First-principles data

PBE run on IrCoGeSi in P21, (001) surface, 9.6 Å film finished: mean distance to the nearest neighbour = 2.368 Å, distance between the film's outermost nuclei = 7.751 Å, shortest distance between two atoms = 2.283 Å
PBE run on BiRb3(0001) surface in #194, film thickness 11.6 Å finished: mean distance to the nearest neighbour = 3.837 Å, distance between the film's outermost nuclei = 9.667 Å, shortest distance between two atoms = 3.775 Å
PBE+D3(BJ) run on HgMgI4 in #11, ultrathin sheet, 2 ML finished: mean distance to the nearest neighbour = 2.771 Å, height between the outermost atoms = 9.919 Å, mean spacing of the layers = 6.373 Å
PBEsol run on ω-titanium(0001) surface, film thickness 6.5 Å finished: mean distance to the nearest neighbour = 2.632 Å, distance between the film's outermost nuclei = 5.334 Å, shortest distance between two atoms = 2.606 Å
PBE+D3(BJ) run on Mn4Se3Te in #38, ultrathin sheet, 1-layer slab finished: mean distance to the nearest neighbour = 2.392 Å, height between the outermost atoms = 3.373 Å, lattice constant a = 3.591 Å, lattice constant b = 7.155 Å
PBE run on wurtzite cadmium(II) selenide(10-10) surface in #186, film thickness 3.8 Å finished: mean distance to the nearest neighbour = 2.610 Å, distance between the film's outermost nuclei = 1.906 Å, shortest distance between two atoms = 2.610 Å
PBE run on wurtzite zinc telluride(10-10) surface, film thickness 15.1 Å finished: mean distance to the nearest neighbour = 2.630 Å, distance between the film's outermost nuclei = 13.01 Å, shortest distance between two atoms = 2.546 Å
PBE run on Al2In3As2Sb3(100) surface in #44, film thickness 8.9 Å finished: mean distance to the nearest neighbour = 2.657 Å, distance between the film's outermost nuclei = 7.973 Å, shortest distance between two atoms = 2.453 Å
PBEsol run on SnGeO4(001) surface in #14, film thickness 4.9 Å finished: mean distance to the nearest neighbour = 1.850 Å, distance between the film's outermost nuclei = 4.344 Å, shortest distance between two atoms = 1.775 Å
r2SCAN run on rock-salt titanium(IV) carbide(001) surface, film thickness 8.6 Å finished: mean distance to the nearest neighbour = 2.124 Å, distance between the film's outermost nuclei = 6.553 Å, shortest distance between two atoms = 2.086 Å
PBEsol run on hafnium(IV) oxide(001) surface in #61, film thickness 15.1 Å finished: mean distance to the nearest neighbour = 2.064 Å, distance between the film's outermost nuclei = 14.38 Å, shortest distance between two atoms = 1.966 Å
PBEsol run on beta-lithium aluminide(110) surface, film thickness 11.2 Å finished: mean distance to the nearest neighbour = 2.713 Å, distance between the film's outermost nuclei = 9.341 Å, shortest distance between two atoms = 2.652 Å
r2SCAN run on diniobium pentoxide(010) surface in #59, film thickness 12.9 Å finished: mean distance to the nearest neighbour = 1.858 Å, distance between the film's outermost nuclei = 11.01 Å, shortest distance between two atoms = 1.775 Å
r2SCAN run on MoTaC2(11-20) surface in #187, film thickness 4.4 Å finished: mean distance to the nearest neighbour = 2.087 Å, distance between the film's outermost nuclei = 2.787 Å, shortest distance between two atoms = 2.035 Å
PBEsol run on rock-salt aluminium nitride(110) surface, film thickness 4.3 Å finished: mean distance to the nearest neighbour = 1.986 Å, distance between the film's outermost nuclei = 2.799 Å, shortest distance between two atoms = 1.971 Å
PBEsol run on L10 FeNi(110) surface in #123, film thickness 3.5 Å finished: mean distance to the nearest neighbour = 2.393 Å, distance between the film's outermost nuclei = 1.687 Å, shortest distance between two atoms = 2.370 Å